Computed values

r2SCAN+rVV10 predicts that a freestanding (011)-oriented nonpolar Pbcn HfO2 thin film with a thickness of 5 cation layers (indices based on a 4.9 × 5.7 × 5.2 Å unit cell, bare surfaces) (remark: this method missed its lab check; it may have no barrier to the lower form; only metastable) has an interlayer relaxation between cation layers 1 and 2 relative to the bulk (numbered from the surface, averaged over both faces) of -8.9 % and an interlayer relaxation between cation layers 2 and 3 relative to the bulk (numbered from the surface, averaged over both faces) of 1.2 %.
r2SCAN+rVV10 predicts that a slab model of the monoclinic ZrO2 (011) surface (P21/c, free-standing, 8 cation layers) (under -1.5% biaxial strain, clean surfaces) (remark: this method missed its lab check) has an interlayer relaxation between cation layers 1 and 2 relative to the bulk (numbered from the surface, averaged over both faces) of -8.8 %, an interlayer relaxation between cation layers 2 and 3 relative to the bulk (numbered from the surface, averaged over both faces) of 1.0 %, an interlayer relaxation between cation layers 3 and 4 relative to the bulk (numbered from the surface, averaged over both faces) of 0.4 % and an interlayer relaxation between cation layers 4 and 5 relative to the bulk (numbered from the surface, averaged over both faces) of -0.1 %.
r2SCAN+rVV10 gives a freestanding (111)-oriented nonpolar Pbcn Hf0.5Zr0.5O2 thin film with a thickness of 5 cation layers (indexed using lattice parameters 4.9, 5.7 and 5.2 Å, alternating planes of hafnium and zirconium, uptake of 4 H2O per 48 Å² cell on each face) (remark: not checked against measurements; some molecules are loosely bound and turn easily; sensitive to the arrangement of H) a Δd_1,2/d_bulk (cation layers counted from the higher-vacuum-level face) of 0.1 %, a Δd_2,3/d_bulk (cation layers counted from the higher-vacuum-level face) of 0.1 %, a Δd_3,4/d_bulk (cation layers counted from the higher-vacuum-level face) of 0.0 % and a Δd_4,5/d_bulk (cation layers counted from the higher-vacuum-level face) of 0.0 %.